Computed values

DFT-r2SCAN predicts that an isolated Sn solute atom in LiMg2Ga (space group Fm-3m) (remark: it replaces Ga; with a chemical potential of -0.6 eV for the replaced atom) has a solution energy relative to the elemental solute of -0.48 eV. r²SCAN+rVV10 predicts that an isolated Mg solute atom in La3TiBi5 (space group P63/mcm) (remark: it replaces Ti; with a chemical potential of -0.76 eV for the replaced atom) has a solution energy relative to the elemental solute of -0.29 eV.